First-principles data

r²SCAN+rVV10 predicts that a shorted capacitor of tetragonal (P4mm) PbZr0.5Ti0.5O3 (001) between Pt(001) electrodes (17 cation planes thick, ending in PbO, ordered alloy, fcc Pt strained to fit the film, abrupt single-domain model, at the interface that the polarization points away from) (remark: not checked against measurements) has a number of contacts per unit area between film O and electrode Pt atoms of 6.3 per nm², a minimum O(film)–Pt(electrode) interatomic distance d_min of 1.94 Å, an average O(film)–Pt(electrode) contact distance of 1.98 Å, a number of contacts per unit area between film Pb and electrode Pt atoms of 6.3 per nm², a minimum Pb(film)–Pt(electrode) interatomic distance d_min of 2.74 Å and an average Pb(film)–Pt(electrode) contact distance of 2.74 Å.

LDA gives polar orthorhombic (Pca21) HfO2 with Si on 3.12% of the cation sites (stress-free, one quasi-random Hf31SiO64 cell, uniform polarization reversal through the tetragonal structure) (remark: not checked against measurements) a polarization switching barrier of 42.2 meV per formula unit, an energy difference between the reversed and initial states at fixed dopant positions of 0.2 meV per formula unit and a spontaneous polarization Ps (half the switched charge along c) of 52.3 μC/cm2.

r²SCAN+rVV10 gives polar orthorhombic (Pca21) ZrO2 with Y on 6.25% of the cation sites, Ga on 6.25% of the cation sites and compensating vacancies on 3.12% of the O sites (stress-free, one quasi-random Zr28Y2Ga2O62 cell, single domain, axis 1 the long one and 3 along the polarization as counted from fluorite) (remark: not checked against measurements; functionals disagree widely) a d33 of -7.3 pm/V and a film piezoelectric modulus d33,f under substrate clamping, along c of -6.34 pm/V.

r2SCAN gives a gallium substitutional on aluminum in magnesium aluminium oxide spinel (remark: this charge state isn't settled) a shortest Ga–O bond length, q = +1 of 1.88 Å and an off-centre displacement of the Ga atom at charge +1 of 0.19 Å.